* Al1 In1 P1 Sb1 [Pm]: PBEsol+D3(BJ) (remark: doubtful: the gap is so narrow that the bands may be crossed or inverted) computed band-gap energy 0.1 eV
* infinite-layer SrCuO2 [P4/mmm], at p = 8 GPa: PBEsol computed band-gap energy 0.0 eV; vs expt.: SrCuO2 (phase not stated) at ambient pressure: optical gap 1.8 eV (charge-transfer gap)
* Mg4Pd3Cd [R-3m], on the lattice of Mg4Pd3Zn: LAK computed band-gap energy 0.0 eV
* Br3 H1 Si1 [P6_3], at p = 8 GPa: HSE06+D3 computed band-gap energy 5.1 eV
* Nb2TaV2Al [C2/m]: SOGGA computed band-gap energy 0.0 eV
* AgVF6 [R-3]: HSE12 computed band-gap energy 3.2 eV
* Ni4 Ta1 [R-3m]: PBEsol+DMFT computed band-gap energy 0.0 eV
* F1 O4 Se1 Tl3 [I4/mcm]: HSE06 computed band-gap energy 4.3 eV
* SnP4S7 [P-3m1]: LDA computed band-gap energy 0.0 eV
* Ba1 Co1 O6 Pb1 U1 [P4/nmm]: HSE06 (remark: doubtful) computed band-gap energy 0.7 eV
* lithium aluminium oxide (LiAlO2) [P6_3/mmc], at p = 12 GPa: HSE06 computed band-gap energy 6.1 eV
* Ag1 Bi1 Cu1 K4 Sb1 [Cm]: r2SCAN computed band-gap energy 1.3 eV
* Ca2 O8 Si3 [C2/m]: PBEsol computed band-gap energy 4.4 eV
* Ge1 Si3 Sn2 [P3m1]: HSE06 computed band-gap energy 0.0 eV
* Pb1 S1 Se3 W1 [Pm]: rVV10 computed band-gap energy 0.0 eV
* Fe4 Ni1 Pt4 [I4/mmm], at p = 4 GPa: r2SCAN computed band-gap energy 0.0 eV
* beta-tungstia [Pbcn], at p = 4 GPa: HSE06 computed band-gap energy 2.9 eV; vs expt.: WO3 (phase not stated) at ambient pressure: band gap 2.8 eV (orthorhombic)
* CsNa2P [Pmmn]: HSE06 computed band-gap energy 0.9 eV
* Ag1 Ba1 Ga1 Mg1 [R3m], uniaxial [0001] strain of +3.6%: LAK computed band-gap energy 0.0 eV
* Ge3 Se2 Sn1 Te2 [R3m], uniaxial [1-100] strain of -1.5%: HSE06 computed band-gap energy 0.5 eV
* Ta9Ir [C2/m], +2% uniaxial strain along [010]: r2SCAN computed band-gap energy 0.0 eV
* 2H-TaS2 [P63/mmc], -0.5% biaxial strain in the (0001) plane: r²SCAN+D3(BJ)-ATM computed band-gap energy 0.0 eV
* Au3 Fe1 Ti4 [P4/mmm], (110)-plane biaxial strain: +1.5%, cell clamped out of plane: PBEsol computed band-gap energy 0.0 eV
* arsenious oxide (As2O3) [R3m], uniaxial [1-100] strain of -2%: HSE06+D3 computed band-gap energy 4.7 eV; vs expt.: unstrained As2O3 (monoclinic, P21/c): band gap 4.0 eV
* As2 Ba3 N1 [P-62m]: PBEsol computed band-gap energy 0.0 eV
* Ca3 O9 Ti2 Zr1 [P-3m1]: GW (G0W0 from HSE06) computed band-gap energy 4.4 eV
* C2H4N2Se2 [P21/c], at 1 GPa: HSE06+D3 computed band-gap energy 2.7 eV
* Cr1 Ni6 Pd1 [P4/mmm]: optPBE-vdW computed band-gap energy 0.0 eV
* C4H4TlI3N2 [P-1], uniaxial [010] strain of -1.5%: r²SCAN+D3(BJ) computed band-gap energy 2.1 eV
* As7 Ga6 In1 [R3m], -2.4% biaxial strain parallel to (0001): PBEsol (remark: doubtful: the gap is so narrow that the bands may be crossed or inverted) computed band-gap energy 0.0 eV
* Al1 In1 V1 Zr1 [P4mm]: r2SCAN computed band-gap energy 0.0 eV
* Ag1 Au1 Fe4 Y6 [I4/mmm]: HSEsol (remark: doubtful: it relaxed to a cell whose proportions differ from the given one's by over 8%) computed band-gap energy 0.0 eV